First-principles data

* Cs$_{2}$GeI$_{4}$ (space group I4/mmm, tetragonal): PBEsol electron effective mass m* 0.14 m0
* gahnite (ZnAl$_{2}$O$_{4}$), $\mathrm{Ca_{Zn}}$, 1 in every 8 substituted: r2SCAN lattice parameter a 8.126 Å, average distance from the dopant site to its 4 nearest neighbors 2.102 Å, relative change in mean atomic volume 1.741 %
* Ba$_{2}$SiO$_{2}$S$_{2}$ (010) (space group P2$_{1}$/m, monoclinic), 12.1 Å thick layer: MACE-MPA-0+D3(BJ) (machine-learned potential) E$_{surf}$ 0.7 J/m^2
* Cs$_{2}$AgF$_{5}$ (space group P4/mmm, tetragonal): HSE06 computed largest E$_{g}$ near the Fermi energy 3.732 eV, computed highest occupied to lowest unoccupied eigenvalue gap 1.462 eV
* ZrPdIn$_{2}$ (001) (space group Cmcm, orthorhombic), 6.9 Å thick layer: r2SCAN+SOC E$_{surf}$ 1.5 J/m^2
* Ti$_{3}$NbN$_{4}$ (space group Pm$\bar{3}$m, cubic), substitutional vanadium impurity at the niobium site, 1 in every 4 substituted: r2SCAN DOS near E$_{F}$ (about ±0.4 eV) 0.464 states/eV per atom
* Zr5Sn3Si (space group P63/mcm), neutral Sn vacancy, 36-atom cell, from the pure elements: LDA (remark: doubtful: it includes the strain energy of another functional's geometry) defect formation energy 4.4 eV
* Cu$_{2}$CdSiS$_{4}$ (100) (space group I$\bar{4}$2m, tetragonal), 5.4 Å thick layer: PBEsol computed minimum direct band gap 0.971 eV [measured: bulk Cu2CdSiS4 (orthorhombic, Pmn21): band gap = 2.45 eV]
* ZnInAlTe$_{4}$ (space group I$\bar{4}$, tetragonal), $\mathrm{Ge_{Al}}$, 1 in every 5 substituted: DD-r2SCANH computed largest E$_{g}$ near the Fermi energy 0.902 eV, computed highest occupied to lowest unoccupied eigenvalue gap 0.876 eV, net μ$_{spin}$ per cell 1 μ_B, highest spin moment of any atom 0.118 μ_B
* A-site-ordered perovskite CaMn$_{3}$V$_{4}$O$_{12}$, $\mathrm{Fe_{V}}$, 1 in every 8 substituted: r2SCAN energy of substitution 3.1 eV
* CoAu$_{3}$Ni$_{3}$ (space group Imm2, orthorhombic): r2SCAN computed bandgap energy 0.0 eV
* Fe3Ni8 (space group C2/m), (110) surface, 9.5 Å film: HSE06 (remark: doubtful: the cells may be in different spin or electronic states, so their differences needn't come from the stated change) magnetic moment per atom 1.5 μ_B/atom
* FeAl (space group Imma, orthorhombic), neutral $\mathrm{Fe_{Al}}$, 36-atom supercell: SOGGA11 DOS near E$_{F}$ (about ±0.4 eV) 0.949 states/eV per atom, DOS spin polarization near E$_{F}$ -10.83 %, net μ$_{spin}$ per cell 29.37 μ_B, highest spin moment of any atom 2.166 μ_B
* HfIr$_{4}$Al$_{3}$ (space group P4/mmm, tetragonal), neutral $\mathrm{V_{Hf}}$, pure-element reservoirs, 32-atom supercell: HSE06 (remark: doubtful: it includes the strain energy of another functional's geometry) defect formation energy 4.0 eV
* BaAuGa$_{2}$ (space group Cmcm, orthorhombic): PBEsol min. optical phonon freq. at Γ (imag. as negative) 53.19 cm⁻¹
* IrRhGe$_{4}$ (110) (space group I4$_{1}$/amd, tetragonal), 4.2 Å thick layer: r2SCAN mean distance to the closest neighbouring atom 2.465 Å, geometric slab thickness excluding atomic radii 2.225 Å, minimum distance between any two atoms 2.426 Å
* MoB (space group C2/c, monoclinic), $\mathrm{Zr_{Mo}}$, 1 in every 14 substituted: r2SCAN+SOC DOS near E$_{F}$ (about ±0.4 eV) 0.402 states/eV per atom
* YZr4N4 (space group I4/m), C substituting for N, 1 in 16: SOGGA11 (remark: doubtful: it includes the strain energy of another functional's geometry) energy of substitution 1.1 eV
* V11Cr (space group Cmmm), (010) surface, 18.8 Å film: PBEsol computed bandgap energy 0.0 eV
* CuPS (space group Pnma, orthorhombic): PBEsol DOS near E$_{F}$ (about ±0.4 eV) 0.122 states/eV per atom
* Hf$_{4}$ZrSe$_{8}$Te$_{2}$ (space group Cm, monoclinic), two-dimensional crystal, 1 ML: r2SCAN+D3(BJ) mean distance to the closest neighbouring atom 2.694 Å, separation of the outermost nuclei along the surface normal 3.693 Å, lattice parameter a 3.808 Å, cell length b 32.98 Å
* Eu$_{2}$CN$_{2}$Cl$_{2}$ (space group C2/m, monoclinic): HSE06 computed bandgap energy 3.0 eV
* LaCoIr (space group Imma, orthorhombic): HSE06 DOS near E$_{F}$ (about ±0.4 eV) 0.540 states/eV per atom, highest zone-center phonon frequency of the computed cell 217.0 cm⁻¹
* Hf$_{2}$Zr$_{4}$FeSn$_{2}$ (space group Amm2, orthorhombic): r2SCAN DOS near E$_{F}$ (about ±0.4 eV) 0.895 states/eV per atom, excess enthalpy over a mechanical mixture of P$\bar{6}$2m Zr$_{6}$FeSn$_{2}$ and P$\bar{6}$2m Hf$_{6}$FeSn$_{2}$ 24.27 meV per atom
* Cs$_{3}$CdCl$_{5}$ (space group I4/mcm, tetragonal), $\mathrm{In_{Cd}}$, 1 in every 4 substituted: r2SCAN energy of substitution 1.3 eV
* Ti4MoAl3 (space group P4/mmm), neutral Ti vacancy, 32-atom cell: r2SCAN+D3(BJ)-ATM DOS near E$_{F}$ (about ±0.4 eV) 0.611 states/eV per atom
* Ruddlesden–Popper NaLaTiO$_{4}$ (100), 7.5 Å thick layer: r2SCAN electron affinity 1.8 eV
* Nb$_{3}$WC$_{4}$ (11$\bar{2}$0) (space group R$\bar{3}$m, rhombohedral), 4.7 Å thick layer: HSE06 computed bandgap energy 0.0 eV
* ordered Sn$_{0.375}$Ge$_{0.3125}$Si$_{0.3125}$ (space group P3m1, trigonal), $\mathrm{Sb_{Ge}}$ (site 3 of 5), 1 in every 15 substituted: r2SCAN+D3(BJ)-ATM computed highest occupied to lowest unoccupied eigenvalue gap 0.000 eV
* Bi4P3Se (space group Pm): PBEsol (remark: doubtful) lattice parameter a 7.237 Å, c lattice constant 7.391 Å
* ordered In$_{0.4}$Al$_{0.6}$Sb (space group I$\bar{4}$m2, tetragonal): HSE06 computed largest E$_{g}$ near the Fermi energy 1.345 eV, computed highest occupied to lowest unoccupied eigenvalue gap 1.345 eV
* NbMo6 (space group R-3): PBEsol volume 16 Å3/atom